At the r2SCAN+SOC level, a neutral vacancy on the Nb sublattice in tetragonal ordered Ta₀.₈Nb₀.₂ (#87) (supercell of 25 atoms) shows a N(E) within ~0.4 eV of EF of 1.232 states/eV per atom.
According to vdW-DF2, Br at the Te position in monoclinic HgCu₂SiSe₂Te₂ (#5) (site fraction 1/8) has a theoretical occupied-unoccupied gap of 0.000 eV.
At the HSEsol level, tetragonal CdNa₂SiS₄ (#121) shows a mean atomic volume of 20.3 Å3/atom.
At the r²SCAN level, Cd substituting for Co in CoNb3S6 (P6322) (1 in 4) shows a N(E) within ~0.4 eV of EF of 0.374 states/eV per atom.
According to GGA-PBEsol, a neutral vacancy on the Mo sublattice (next to 4 Mo and 4 W) in tetragonal Mo₅W₂ (#139) (supercell of 35 atoms, under tungsten-rich conditions) has a defect formation enthalpy ΔHf of 3.32 eV.
According to PET-OMAD-S (machine-learned potential), Ge at the C position in rhombohedral B₆C (#166) (site fraction 1/8) has a substitution energy of 0.60 eV.
According to GGA-PBEsol, a tetragonal PdS(101) slab (#131) (film 9.1 angstroms in thickness) has an E_vac − E_CBM of 5.20 eV.
According to HSE, a cubic Zn₂Ni₆N(111) slab (#225) (film 12.5 angstroms in thickness) (remark: doubtful: it includes the strain energy of another functional's geometry) has a γ_surf of 1.83 J m⁻².
At the HISS level, an orthorhombic SrO₂(110) slab (#71) (film 9.1 angstroms in thickness) shows a valence band maximum below the vacuum level of 5.54 eV.
According to r²SCAN, a (101̄0)-oriented slab of CaSr₄Ba₇ (≈12-Å-thick layer with the outermost Ba substituted by Eu, indices in the ordered crystal's lattice basis) has a magnetic moment of 1.45 μ_B/atom.
According to vdW-DF-cx, monoclinic TlCl₂Br (#8) (remark: doubtful: it includes the strain energy of another functional's geometry) has an enthalpy of formation of -0.81 eV/atom.
At the GGA-PBEsol level, a (010)-oriented slab of AuAsTe (≈8-Å-thick layer with the outermost As substituted by Bi, indices in the ordered crystal's lattice basis) shows a N(E) within ~0.2 eV of EF of 0.400 states/eV per atom.
At the PET-OMAD-S (machine-learned potential) level, Si at the Ge position in cubic Co₇Ti₄Ge₆ (#229) (site fraction 1/12) shows a substitution energy of -0.67 eV.
At the GGA-PBEsol level, trigonal V₂FeBaNa₂O₈ (#164) shows a N(E) within ~0.4 eV of EF of 0.245 states/eV per atom, a degree of spin polarisation around EF of -99.99 % and a maximum local spin moment of 3.529 μ_B.
According to MS-PBEl, Ni substituting for Ru in TaMn4Ru (F-43m) (1 in 4) (remark: doubtful: the average over energy may be far from the value at the Fermi level itself, and can even change the other way) has a N(E) within ~0.4 eV of EF of 1.117 states/eV per atom.
According to SOGGA, a neutral H interstitial in ScSeS (C2/m) (36-atom cell, from the pure elements) (remark: doubtful: it includes the strain energy of another functional's geometry) has a defect formation enthalpy ΔHf of 0.52 eV.
According to GGA-PBEsol, a neutral vacancy on the Cu sublattice in rhombohedral Al₄Cu₂Ag (#166) (supercell of 28 atoms) has a N(E) within ~0.4 eV of EF of 0.306 states/eV per atom.
At the HSE level, a hexagonal Ti₆GeSi₂(101̄0) slab (#189) (film 5.9 angstroms in thickness) shows a theoretical band-gap energy of 0.00 eV.
At the PBEsol+D3(BJ) level, a (110)-oriented slab of TlHg (~11 Å thick, outermost Hg replaced by Li) (remark: doubtful) shows a N(E) within ~0.2 eV of EF of 0.412 states/eV per atom.
At the HSE level, N at the Te position in stannite-type SnCdCu₂Te₄ (site fraction 1/16) shows a theoretical width of the largest electronic gap close to EF of 0.596 eV and a theoretical occupied-unoccupied gap of 0.000 eV.
At the GGA-PBEsol level, orthorhombic CuCsS (#63) shows a mean atomic volume of 32.5 Å3/atom.
At the PET-OMAD-S (machine-learned potential) level, a neutral vacancy on the Ga sublattice in trigonal AlGaNP (#156) (36-site supercell, all Δμ = 0 relative to the elemental phases) shows a defect formation enthalpy ΔHf of 3.12 eV.
According to r²SCAN, a cubic GaCoRhNb(110) slab (#216) (film 10.7 angstroms in thickness) (remark: doubtful) has a WF of 4.49 eV.
According to GAM, a neutral vacancy on the O sublattice (next to 1 Ga and 1 Ge) in trigonal Sr₃Ga₃Ge₂TaO₁₄ (#150) (supercell of 46 atoms) has a theoretical width of the largest electronic gap close to EF of 3.385 eV and a theoretical occupied-unoccupied gap of 3.385 eV.